First-principles data

scalar-relativistic r2SCAN gives a neutral Te atom interacting with a neutral Ba atom in vacuum (lowest state found, impact parameter b = 0, vs. Ecm) (remark: not checked against measurements) a distance of closest approach (at 1 eV) of 2.218 Å, a distance of closest approach (at 3 eV) of 2.134 Å, a distance of closest approach (at 10 eV) of 1.946 Å, a distance of closest approach (at 30 eV) of 1.674 Å, a distance of closest approach (at 100 eV) of 1.330 Å and a distance of closest approach (at 300 eV) of 1.028 Å. ωB97X-D3(BJ) gives H + MoO2Cl2 → HCl + MoO2Cl (abstraction, gas phase) a reaction entropy at 298 K and 1 bar of 55.9 J/(mol K) and a zero-point contribution to the reaction enthalpy of 11.6 kJ/mol. r2SCAN+rVV10 gives the reaction [C4H7O]* + MoF6 → F* + [C4H7O]MoF5* at a full inhibitor layer of butanal (bound by butanal → C4H7O* + ½ H2; 5.6 per nm²), less one molecule per cell, on pristine (100) surface of TiN (A = 1.78 nm² per cell) (remark: not checked against measurements) a reaction energy (from the separated reactants to the adsorbed products) of -2.53 eV. PBEsol gives wurtzite Al0.75Sc0.25N with La on 16.7% of the cation sites ((0001) film at -1% biaxial strain, one quasi-random Al28Sc12La8N48 cell, lowest unconstrained path found for polarization reversal in 48 formula units) (remark: not checked against measurements; the path passes a structure below both polar states; the saddle is unconfirmed) a switching barrier of 24.9 meV per formula unit. transition-state theory on HSE06-D3(BJ)//r2SCAN+rVV10 predicts that the reaction Mo(cht)(CO)3 → Mo(cht)(CO)2* + CO (Mo(cht)(CO)3 = tricarbonyl(cycloheptatriene)molybdenum) at a full inhibitor layer of (dimethylamino)trimethylsilane (bound by SiMe3(NMe2) + H* → SiC3H9* + C2H7N; 2.7 per nm²) on a-Al2O3 slab with 7.2 surface OH per nm² (1.11 nm² supercell, gas pressure 10 Pa) (remark: not checked against measurements; a spectator ligand has slipped on or left its metal; one patch of a glass that a learned potential made; the slab has a lower form; with estimated vibrations) has a Arrhenius activation energy of the reaction from the adsorbed state (250 °C) of 2.25 eV, a log10 of the rate constant of the reaction from the adsorbed state in s⁻¹ (250 °C) of -9.9, a log10 of the reverse rate constant in s⁻¹ (250 °C) of 9.1 and a log10 of the reaction probability per collision (250 °C) of -20.6. r2SCAN gives wurtzite-type AlN with indium substituted on 33.3% of the cation sites (biaxially strained (+2%) (0001) film, single Al32In16N48 SQS, coherent polarization reversal through the layered hexagonal phase) (remark: the same calculation in r2SCAN+rVV10 missed its lab check; real films switch at far lower fields) an intrinsic coercive field from the path's steepest slope (forward) of 32.3 MV/cm and an intrinsic coercive field from the path's steepest slope (backward) of 32.8 MV/cm. r2SCAN+rVV10 predicts that a parallel bilayer of PtSe2 on HfS2 in AbC BcA stacking (sites lettered from the bottom, anions in capitals, strained to a common lattice) (remark: not checked against measurements) has an energy relative to AbC AbC stacking of 10.83 meV per unit cell, an interlayer spacing between the facing atomic planes of 3.164 Å, an electrostatic potential step (vacuum above minus below) of 13.1 mV, an interlayer shear mode of rigid layers of 12.3 cm-1, an interlayer breathing mode of rigid layers of 27.2 cm-1 and an electron transfer from the lower layer to the upper of -0.32 ×10¹² cm⁻². LAK on r2SCAN geometries gives a Ga atom (bonded to 4 O; 2.41 Å from the defect) at interstitial H (charge -1; as a hydroxyl; nearest metals Ga at 2.3 Å, In at 2.4 Å, Ga at 2.4 Å, Ga at 2.6 Å and In at 3.0 Å) in amorphous InGaZnO4 (remark: such values missed their lab check; a learned potential made the glass; metals trap two of the electrons, and in HSE06 such forms are almost never as stable as charge +1; includes a lasting rearrangement of the glass) a quadrupole coupling C_Q of ⁷¹Ga of 18.7 MHz. HSE06 on r2SCAN geometries gives an extra Ca atom in amorphous SiBCN with 8% H (charge +2, Fermi level at mid-gap, mean over cells' lowest sites) (remark: not checked against measurements; the glass is a bond-switching model; the guest binds to a flaw of the glass in some cells; the glass settled further in some cells) a solution energy (against a free Ca atom) of -3.68 eV. r2SCAN+rVV10 gives a slab model of the tetragonal HfO2 (112) surface (P42/nmc, free-standing, 10 cation layers) (Miller indices referred to a 3.6 × 3.6 × 5.2 Å cell, clean surface) (remark: not checked against measurements; the film left that phase as it relaxed, and what it became depends on the search) a mean bond length of O bound to 2 cations (at the surface) of 2.00 Å, a mean Bader charge of O bound to 2 cations (at the surface) of -1.26 e, a mean bond length of O bound to 3 cations (at the surface) of 2.10 Å and a mean Bader charge of O bound to 3 cations (at the surface) of -1.31 e. a collision-limit estimate on CCSD(T)//PBE0-D3(BJ) predicts that the gas-phase reaction Zr(CH2tBu)Cl3 → ZrCl3 + CH2tBu (remark: not checked against measurements) has a log10 of an upper bound on the high-pressure rate constant in s⁻¹ (200 °C) of -11.7, a log10 of an upper bound on the high-pressure rate constant in s⁻¹ (300 °C) of -6.2 and a log10 of an upper bound on the high-pressure rate constant in s⁻¹ (400 °C) of -2.4. PBEsol predicts that wurtzite GaN with In on 33.3% of the cation sites (stress-free, one quasi-random Ga32In16N48 cell, uniform polarization reversal through the layered hexagonal structure) (remark: the same calculation in r2SCAN+rVV10 missed its lab check; real films switch at far lower fields) has an intrinsic coercive field from the path's steepest slope (forward) of 35.3 MV/cm and an intrinsic coercive field from the path's steepest slope (backward) of 35.6 MV/cm. LC-ωPBE-D3(BJ)/SMD//B3LYP-D4 with no outer waters and a literature proton hydration energy predicts that the aqueous equilibrium [Sb(C6H4O2)(OH)(H2O)] ⇌ [Sb(C6H4O2)(OH)2]⁻ + H⁺ (ligand, in any protonation state: catecholate) (remark: the same calculation in ωB97M-V/SMD missed its lab check; the method's mean absolute error on like measurements is 4.1 log units) has a pKa at 25 °C of 9.3. scalar-relativistic r2SCAN gives a neutral Be atom interacting with a neutral Au atom in vacuum (energetically most favorable electronic state identified) an energy of the next electron configuration found above the lowest (0.7 Å apart) of 0.92 eV and an energy of the next electron configuration found above the lowest (0.8 Å apart) of 0.36 eV. CCSD(T)//ωB97X-D3(BJ) gives the gas-phase dissociative electron attachment e⁻ + CH2(SiH3)2 → SiH3CH2SiH2⁻ + H (parent molecule: 1,3-disilapropane) (remark: not checked against measurements) a thermochemical threshold energy at 0 K of 2.46 eV. rev-vdW-DF2 predicts that subsurface O interstitial in Ru(0001) (3 O* per cell, areal density 5.2 nm⁻², weakest-binding one moved to its minimum-energy site in the first 2.15 Å under the surface, other O* staying adsorbed) has a vibrational frequency of O in the fixed host (lowest of three modes) of 534 cm⁻¹, a vibrational frequency of O in the fixed host (middle of three modes) of 553 cm⁻¹ and a vibrational frequency of O in the fixed host (highest of three modes) of 709 cm⁻¹. CCSD(T)//ωB97X-D3(BJ) gives the electron-induced loss of a singly charged hydrogen cation from gas-phase AlH3(PH3) leaving neutral AlH2(PH3) and 2 free electrons (remark: not checked against measurements) a thermochemical threshold energy at 0 K of 17.18 eV. r2SCAN with a full core hole gives an O atom (neighbours Ga at 1.87 Å (which has 4 O), Zn at 1.95 Å (4 O), In at 2.15 Å (6 O), In at 2.24 Å (6 O)) in amorphous In-Ga-Zn oxide (In:Ga:Zn = 1:3:2) (defect-free, quenched sample 2, 1 eV broadening, energy scale calibrated to ZnO's measured peak) (remark: such values missed their lab check; a learned potential made the glass) an onset of the O K-edge absorption (where the cross-section reaches 0.25 Mb) of 532.66 eV, a centroid of the O K-edge absorption (over 528 to 548 eV) of 538.74 eV, a peak energy of the O K-edge absorption (1st of 2 peaks) of 534.3 eV and a peak energy of the O K-edge absorption (2nd of 2 peaks) of 538.2 eV. transition-state theory on r2SCAN+rVV10 predicts that the reaction Ru(tmm)(CO)3 → Ru(tmm)(CO)2* + CO (Ru(tmm)(CO)3 = tricarbonyl(trimethylenemethane)ruthenium) at a full inhibitor layer of acetic acid (bound by AcOH + OH* → C2H3O2* + H2O; 0.7 per nm²) on methylated amorphous SiO2 as a model for SiOCH, with 2.8 Si–CH3 nm⁻² and 1.4 OH nm⁻² (1.45 nm² supercell, gas pressure 10 Pa) (remark: not checked against measurements; an unconfirmed saddle; one patch of a glass that a learned potential made; the slab may have a lower form; with estimated vibrations) has a Arrhenius activation energy of the reaction from the adsorbed state (250 °C) of 1.72 eV, a log10 of the prefactor of the reaction from the adsorbed state in s⁻¹ (250 °C) of 13.1, a log10 of the rate constant of the reaction from the adsorbed state in s⁻¹ (250 °C) of -3.4, a log10 of the reverse rate constant in s⁻¹ (250 °C) of 10.0 and a log10 of the reaction probability per collision (250 °C) of -17.1. transition-state theory on r2SCAN+rVV10 gives the etch step CH3F(g) → CH2 (on 3 W) + F (on 1 W) + H (on 3 W) (CH3F breaking its C-F bond) on bare WC(0001), ending in W (surface area of 0.88 nm² per cell) (remark: not checked against measurements; the saddle may be that of another motion) a log10 of the rate of crossing the barrier in s⁻¹ (from the gas at 1 Torr, per free site, 25 °C) of -3.0, a log10 of the rate of crossing the barrier in s⁻¹ (from the gas at 1 Torr, per free site, 250 °C) of -0.9, a log10 of the rate of crossing the barrier in s⁻¹ (from the gas at 1 Torr, per free site, 600 °C) of 0.5, a log10 of the rate constant of crossing the barrier in s⁻¹ (from the adsorbed state, 25 °C) of 0.3, a log10 of the rate constant of crossing the barrier in s⁻¹ (from the adsorbed state, 250 °C) of 5.2 and a log10 of the rate constant of crossing the barrier in s⁻¹ (from the adsorbed state, 600 °C) of 8.0. B3LYP-D4/C-PCM with no outer waters predicts that the water-solvated [MoO2(H3SiO4)(OH)(H2O)2] complex (distorted octahedral, singlet, ligand bound by 1 O, protonated at O ×3; ligand, in any protonation state: silicate) has a highest harmonic wavenumber of 3811 cm-1. r2SCAN+rVV10 gives one H2O molecule in silicon oxycarbide (amorphous, 9 at% C, 0 at% H, model formula Si42C10O64) (static geometry at the minimum-energy site of one simulation cell, centre 2.29 Å from the closest atom of the guest-free glass, closest contact O···Si = 1.96 Å) (remark: the glass is a bond-switching model; for the intact gas, which may also react with the glass) a Bader charge of the molecule of 0.03 e, a longest bond length in the molecule of 0.976 Å, a largest displacement of an atom of the glass of 0.28 Å and a strain energy of the glass of 0.82 eV. ωB97X-D3(BJ) predicts that gaseous RuH2(PF3)4 (name: dihydridotetrakis(trifluorophosphine)ruthenium) has a Ru-H distance (center to ligand) of 1.632 Å, a shortest Ru-P distance (center to ligand) of 2.199 Å, a longest Ru-P distance (center to ligand) of 2.221 Å, a H-Ru-H angle of 85 degrees, a smallest H-Ru-P angle of 79 degrees and a largest H-Ru-P angle of 175 degrees. rev-vdW-DF2 gives gaseous AlC13H29N2O2, the monomer of Al2(C12H26N2O2)2(Me)2 (C12H26N2O2 has SMILES CN(C)CCN(CC(C)(C)[O-])CC(C)(C)[O-]) (from the crystal with space group P21/c, 2 formula units per primitive cell) a dipole moment of 6.11 D. transition-state theory with Eckart tunneling on ωB97M-V//ωB97X-D3(BJ) gives the gas-phase protolysis SiH2Cl2 + HI → SiH2ClI + HCl (remark: this method missed its lab check on rates) a log10 of the reaction probability per collision (100 °C, high-pressure limit) of -25.4, a log10 of the reaction probability per collision (200 °C, high-pressure limit) of -20.7, a log10 of the reaction probability per collision (300 °C, high-pressure limit) of -17.7 and a log10 of the reaction probability per collision (400 °C, high-pressure limit) of -15.6. r2SCAN ΔSCF on r2SCAN+rVV10 geometries gives an O atom (bonded to 3 Co of the surface) of reacted N2O (split into N2 (on Co) and O (on Co)) on bare Co(0001) surface (surface coverage 1.19 nm⁻²) (remark: not checked against measurements; other products may be lower) a core-level O 1s binding-energy shift (relative to O bonded to N in gaseous N2O, after adding the adsorbate-free surface's work function) of -7.60 eV, an initial-state part of the O 1s shift (relative to O bonded to N in gaseous N2O, after adding the adsorbate-free surface's work function) of -2.06 eV and a final-state (screening) part of the O 1s shift (relative to O bonded to N in gaseous N2O, after adding the adsorbate-free surface's work function) of -5.54 eV. RPBE on rescaled r2SCAN geometries gives a freestanding nanowire (growth direction [111], diameter 1.64 nm) of Mo in Im-3m (longitudinal transport at 300 K, 37 atoms per period) (remark: not checked against measurements; the k-mesh may miscount a channel) a ballistic conductance (Fermi level shifted by -0.2 eV) of 33.0 G₀, a ballistic conductance (Fermi level shifted by -0.1 eV) of 35.6 G₀, a ballistic conductance (Fermi level shifted by +0.1 eV) of 36.6 G₀ and a ballistic conductance (Fermi level shifted by +0.2 eV) of 41.5 G₀. rev-vdW-DF2//r2SCAN+rVV10 gives the reaction MoCl5 → MoCl4* + Cl* at a full inhibitor layer of acetic acid (bound by AcOH + OH* → C2H3O2* + H2O; 3.9 per nm²) on amorphous Ta2O5 with 4.7 OH per nm² (1.27 nm² cell) (remark: not checked against measurements; a lower path may exist; one patch of a glass that a learned potential made; the reference layer relaxed to a lower form; the slab has a lower form; the top may be a constrained point on the way into the layer) a transition-state energy (relative to the separated reactants) of -0.13 eV. r2SCAN gives fluorite-type CoSi2 (DFT-r2SCAN optimised crystal structure) a mean Fermi velocity of 8.18 ×10⁵ m/s. HSE06-D3(BJ)//r2SCAN+rVV10 gives the reaction WF6 → WF5* + F* (opening one of the surface's Si-N bonds) on a-Si3N4 with an areal density of 4.3 per nm² for NH2 and 4.3 per nm² for NH (A = 1.16 nm² per cell) (remark: r2SCAN+rVV10 missed its lab check on barriers; a higher saddle may lie on the way; an unconfirmed saddle; its edge-sharing tetrahedra may be unusually reactive; one patch of a glass that a learned potential made; the adsorbed molecule has a nearly broken bond; the slab has a lower form) an activation barrier (from the adsorbed state) of 0.77 eV. rev-vdW-DF2 predicts that anti-aligned bilayer SnSe2 under interlayer sliding (initial stacking AbC AcB, final stacking AbC BaC) (anion sites in capitals, lowest plane first, at a biaxial strain of -2%) (remark: the same calculation in r2SCAN+rVV10 missed its lab check; sensitive to the choice of valence shells) has a width of a shear domain wall (Frenkel-Kontorova model) of 3.32 nm. r2SCAN gives a Ga atom (bonded to 4 O; 3.39 Å from the defect) at an O vacancy holding one H (charge -1; as H on metal; the missing O was bonded to 3 In and 1 Ga; nearest metals Ga at 1.6 Å, In at 2.2 Å, In at 2.4 Å, In at 2.5 Å and Ga at 3.4 Å) in amorphous In-Ga-Zn oxide (In:Ga:Zn = 2:1:2) (remark: not checked against measurements; a learned potential made the glass; the structure isn't a minimum in HSE06; it may ionize in a larger cell; metals trap two of the electrons, and in HSE06 such forms are almost never as stable as charge +1; without the cell's charged background, about 0.2 eV higher per unit of positive charge; with the core hole its sign may differ) an initial-state Ga 1s binding-energy shift (relative to its element's mean in the defect-free film) of -0.20 eV and an initial-state Ga 1s binding-energy shift (relative to the same atom without the defect) of -0.06 eV.